crystal & case & theory & remark & quadrupole coupling C_Q of ¹⁷O [MHz] \\
\hline
reduced-density amorphous InGaZnO$_4$ (ρ = 5.53 g cm⁻³) & O atom (bonded to 1 In, 1 Ga and 2 Zn at 1.83 to 2.49 Å), non-defective cell, melt-quench realization 6 & HSE06 on r2SCAN geometries & such values missed their lab check; a learned potential made the glass & 4.21 \\